rev-vdW-DF2 predicts that the band of the Si-O stretch of OH bonded to Hf and Si (mixed with the torsion of OH bonded to Si; 2 modes per cell) at the reacting site before the step Hf-O-H* + InMe3 → Hf-O-InMe2* + CH4 (earlier: HfCl4 binds at O-H and loses Cl as HCl, then H2O replaces the grafted group's Cl with OH, releasing HCl (three times)) on α-cristobalite SiO$_2$(101) surface with 4.9 single silanol groups per nm² (1.6 nm² cell) has a mean internuclear distance r of the bonds taking part in the stretch of 1.682 Å.